Simulation summary

r2SCAN meta-GGA gives FeSb2 (Pnnm) a total magnetic moment per atom of 0.14 μ_B/atom.